DFT results

| formula | space group | system | method | remark | highest zone-center phonon frequency [cm⁻¹] |
|---|---|---|---|---|---|
| AlGa2InSb4 | Amm2, No. 38 | -3% equibiaxial strain in (100), other strain components zero | MACE-MPA-0 (machine-learned potential) | without LO-TO splitting | 308 |
| In2Ni2Sb | P-3m1, No. 164 | - | r2SCAN meta-GGA | without LO-TO splitting | 178 |
| GaSbAs2 | R-3m, No. 166 | in the GaAlAs2 lattice | HSE06 hybrid DFT | without LO-TO splitting | 218 |
| AgCuIn2Se4 | I-4 | +3% shear strain between [001] and [100] | r2SCAN meta-GGA | without LO-TO splitting | 211 |
| AlLi2NaF6 | R-3, No. 148 | - | PET-MAD-S 1.6+D3(BJ) (machine-learned potential) | without LO-TO splitting | 601 |
| Mn3CrHf2 | R-3m, No. 166 | -0.75% [1-100] uniaxial strain | MACE-MPA-0 (machine-learned potential) | without LO-TO splitting | 340 |
| In4SnSe7 | P-3m1, No. 164 | - | rVV10 | without LO-TO splitting | 182 |
| NiLa2Sb | Amm2, No. 38 | in the Sc2NiSb lattice | DFT (PBEsol) | without LO-TO splitting | 307 |
| CuAgHf4 | P4/mmm, No. 123 | - | SevenNet-0 (machine-learned potential) | without LO-TO splitting | 149 |
| MgPb3Se2Te2 | R3m, No. 160 | - | SevenNet-0 (machine-learned potential) | without LO-TO splitting | 200 |
| PbAgCsF6 | P312, No. 149 | - | r2SCAN meta-GGA | without LO-TO splitting | 490 |
| NiIrW2 | P4/mmm, No. 123 | - | r2SCAN meta-GGA | without LO-TO splitting | 237 |